Simulation summary

At the HSE06 hybrid DFT level, Ba7Cu8AuSi16O48 (space group P1, #1) (remark: the magnetic order is undecided) shows a largest atomic moment of 0.74 μB and a magnetisation of 0.01 T.

According to r2SCAN meta-GGA, Sr9Ag3Ir8O36 (space group R3) has a largest atomic moment of 1.05 μB and a magnetisation of 0.04 T.

According to r2SCAN meta-GGA, MnGa14SiAs16 (space group Cm, #8) has a largest atomic moment of 4.09 μB, a magnetisation of 0.00 T and a lead of parallel spins over the best other order of -2 meV per magnetic atom.

At the r2SCAN+rVV10 level, PuB2O6 (space group C2/c, #15) (remark: the magnetic order is undecided) shows a largest atomic moment of 1.64 μB and a magnetisation of 0.21 T.

When CoPt (CuAuI type, P4/mmm) is measured, the ordered moment is 1.6 μB (for Co, ordered). When CoPt (L1_0, P4/mmm) is measured, the saturation magnetisation is 1.01 T. According to r2SCAN meta-GGA, CoPt (space group P4/nmm, #129) has a largest atomic moment of 2.13 μB, a magnetisation of 1.02 T, a size of the spin polarisation at Fermi level of 63 % and a lead of parallel spins over the best other order of 18.8 meV per magnetic atom.

At the r2SCAN+U level, Ni15CrSi8O32 (space group C2/m, #12) shows a largest atomic moment of 3.14 μB, a magnetisation of 0.04 T and a lead of parallel spins over the best other order of -2.3 meV per magnetic atom.

According to r2SCAN meta-GGA, K3GdBr6 (space group P2_1/c, #14) (remark: the magnetic order is undecided) has a largest atomic moment of 6.97 μB, a magnetisation of 0.22 T and a lead of parallel spins over the best other order of 0.0 meV per magnetic atom.

At the r2SCAN meta-GGA level, Co2TaTe2 (space group P2_1/m, #11) (remark: the magnetic order is undecided) shows a largest atomic moment of 1.48 μB, a magnetisation of 0.05 T, a size of the spin polarisation at Fermi level of 10 % and a lead of parallel spins over the best other order of -12 meV per magnetic atom.

At the r2SCAN meta-GGA level, Ca2MgIr2 (space group Immm, #71) (remark: the magnetic order is undecided) shows a largest atomic moment of 0.27 μB, a magnetisation of 0.06 T, a size of the spin polarisation at Fermi level of 24 % and a lead of parallel spins over the best other order of 1 meV per magnetic atom.

At the r2SCAN meta-GGA level, Ba24Zr2TaMoO32 (space group P4/mmm, #123) (remark: the magnetic order is undecided) shows a largest atomic moment of 1.69 μB, a magnetisation of 0.03 T and a lead of parallel spins over the best other order of 0.0 meV per magnetic atom.

According to r2SCAN+D3, Sr2C (space group P4_2/mnm, #136) has a largest atomic moment of 0.10 μB, a magnetisation of 0.01 T and a size of the spin polarisation at Fermi level of 47 %.

According to r2SCAN meta-GGA, MoSn16Ge8Si7 (space group P-4, #81) has a largest atomic moment of 1.77 μB, a magnetisation of 0.00 T and a lead of parallel spins over the best other order of -19 meV per magnetic atom.

At the HSE06 hybrid DFT level, SrLa23V7O44(CO4) (space group Pm, #6) (remark: the magnetic order is undecided) shows a largest atomic moment of 1.44 μB, a magnetisation of 0.13 T and a lead of parallel spins over the best other order of 0.0 meV per magnetic atom.

According to r2SCAN meta-GGA, Zr6AlC4 (space group Cmcm, #63) (remark: the magnetic order is undecided) has a largest atomic moment of 0.05 μB, a magnetisation of 0.02 T and a size of the spin polarisation at Fermi level of 4 %.

According to r2SCAN meta-GGA, YScGe3 (space group P63/mmc) (remark: the magnetic order is undecided) has a largest atomic moment of 0.22 μB, a magnetisation of 0.05 T, a size of the spin polarisation at Fermi level of 22 % and a lead of parallel spins over the best other order of 1 meV per magnetic atom.

At the r2SCAN meta-GGA level, Fe2TcTl (space group I4/mmm, #139) (remark: the magnetic order is undecided) shows a largest atomic moment of 2.79 μB, a magnetisation of 0.00 T, a size of the spin polarisation at Fermi level of 0.00 % and a lead of parallel spins over the best other order of -3 meV per magnetic atom.

At the r2SCAN meta-GGA level, Ca4RuO6 (space group R-3c, #167) shows a largest atomic moment of 1.14 μB, a magnetisation of 0.00 T and a lead of parallel spins over the best other order of -13 meV per magnetic atom.

At the r2SCAN meta-GGA level, Ni14RuZn5N4 (space group P4/m) shows a largest atomic moment of 1.33 μB, a magnetisation of 0.00 T, a size of the spin polarisation at Fermi level of 0.00 % and a lead of parallel spins over the best other order of -8 meV per magnetic atom.

At the r2SCAN+rVV10 level, Mn4VS5 (space group I4/m, #87) shows a largest atomic moment of 4.25 μB, a magnetisation of 0.00 T and a lead of parallel spins over the best other order of -122 meV per magnetic atom.

At the r2SCAN+rVV10 level, GdO2 (space group C2/m) shows a largest atomic moment of 6.85 μB, a magnetisation of 0.00 T and a lead of parallel spins over the best other order of -3 meV per magnetic atom.

According to r2SCAN+U, Cr2Ti2O7 (space group P2_1/c, #14) has a largest atomic moment of 2.32 μB, a magnetisation of 0.00 T and a lead of parallel spins over the best other order of -6 meV per magnetic atom.

According to r2SCAN meta-GGA, KCr3Ir2S8 (space group C2/m, #12) (remark: the magnetic order is undecided) has a largest atomic moment of 2.77 μB, a magnetisation of 0.40 T and a lead of parallel spins over the best other order of 0.0 meV per magnetic atom.

According to r2SCAN meta-GGA, Ti7V2Sn2C8 (space group P3m1, #156) (remark: the magnetic order is undecided) has a largest atomic moment of 0.43 μB, a magnetisation of 0.03 T, a size of the spin polarisation at Fermi level of 43 % and a lead of parallel spins over the best other order of 0.0 meV per magnetic atom.

According to r2SCAN meta-GGA, Ti4SnSb3 (space group P6_3/mmc, #194) (remark: the magnetic order is undecided) has a largest atomic moment of 0.22 μB, a magnetisation of 0.00 T, a size of the spin polarisation at Fermi level of 0.00 % and a lead of parallel spins over the best other order of -1 meV per magnetic atom.